Lu3Sb2S in P-3m1, no. 164; r²SCAN; atomic volume 25.0 A^3/atom
K2La2O(BO3)2 in P21/c; r²SCAN; E_form -3.00 eV/atom
MgCdS2 in P-4m2; HSE; calculated minimum direct energy gap 3.15 eV; density 3.47 g/cm³; E_hull (compound itself excluded from the hull) 13 meV per atom
La2Cu2Al in Immm; r²SCAN; atomic volume 22.4 A^3/atom